Computed values

Compound & Symmetry & Case & Method & Remark & Lowest plasmon energy (best-conducting or mean polarization) [eV] \\
\hline
Ba$_{3}$LaO$_{12}$Sn$_{4}$ & Im$\bar{3}$m, cubic & - & r2SCAN, for the best-conducting or the mean polarisation & - & 1.51 \\
1T-TaSe2 & P-3m1 & wavelength: 633, thickness: 10 & r2SCAN, for the best-conducting or the mean polarisation & above a zero of ε1 at 2.55 eV that is too damped to count & 21.83 \\
Ca$_{6}$Li$_{2}$O$_{11}$Sc$_{4}$ & P$\bar{3}$m1, trigonal & - & r2SCAN, for the best-conducting or the mean polarisation & - & 1.99 \\
NaCuMo2N4 & R-3m & - & r2SCAN+rVV10, for the best-conducting or the mean polarisation & above a zero of ε1 at 1.20 eV that is too damped to count & 13.07 \\